DFT results

Task: estimate the HSE06 hybrid DFT result for huttonite (thorium orthosilicate).
Answer: theoretical electronic band gap 6.96 eV